DFT results

Compound; System; Method; Remark; Result
amorphous InGaZnO4; "Zn atom (bonded to 5 O; 2.66 Å from the defect) at interstitial H (charge -1; as a hydroxyl; nearest metals Ga at 2.3 Å, Ga at 2.4 Å, Zn at 2.4 Å, In at 2.6 Å and Zn at 2.7 Å)"; r2SCAN; "such values missed their lab check; a learned potential made the glass; it may ionize in a larger cell; metals trap two of the electrons, and in HSE06 such forms are almost never as stable as charge +1; includes a lasting rearrangement of the glass"; "quadrupole coupling C_Q of ⁶⁷Zn 22.1 MHz; field-gradient asymmetry η 0.82"
a-InGaZnO (In:Ga:Zn = 1:1:4); Zn atom (bonded to 5 O at 1.94 to 2.23 Å), defect-free, quenched sample 3; LAK on r2SCAN geometries; "such values missed their lab check; a learned potential made the glass"; quadrupole coupling C_Q of ⁶⁷Zn 14.9 MHz
a-InGaZnO (In:Ga:Zn = 5:1:6); "Zn atom (bonded to 4 O; 3.92 Å from the defect) at an O vacancy holding two H (charge +2; as one H on metal and a hydroxyl; the missing O was bonded to 1 In, 1 Ga and 1 Zn; nearest metals Zn at 1.7 Å, Ga at 2.0 Å, In at 2.8 Å, Zn at 3.3 Å and Zn at 3.3 Å)"; LAK on r2SCAN geometries; "such values missed their lab check; a learned potential made the glass"; quadrupole coupling C_Q of ⁶⁷Zn 33.5 MHz
amorphous ternary oxide containing indium and zinc in a mole ratio of 1 to 3; "Zn atom (with a share of the trapped electrons; neighbours O at 2.00, 2.01 and 2.28 Å; nearest metal Zn at 2.59 Å; 1.69 Å from the defect) at an O vacancy (charge 0; the missing O was bonded to 1 In and 3 Zn; nearest metals Zn at 1.7 Å, Zn at 1.9 Å, In at 2.2 Å, Zn at 2.4 Å and Zn at 3.1 Å)"; LAK on r2SCAN geometries; "such values missed their lab check; a learned potential made the glass; it may ionize in a larger cell"; "quadrupole coupling C_Q of ⁶⁷Zn 21.1 MHz; field-gradient asymmetry η 0.49"